Simulation summary

Compound	Case	Functional	Remark	Reaction energy from the separated reactants to the adsorbed products [eV]
bare TiN(100) slab	reaction Mn(EtCp)2 → Mn(EtCp)* + EtCp* (Mn(EtCp)2 = bis(ethylcyclopentadienyl)manganese), in-plane cell area 1.16 nm²	r²SCAN+rVV10	not checked against measurements; a structure isn't fully relaxed; the gas's spin state is unsure	-2.64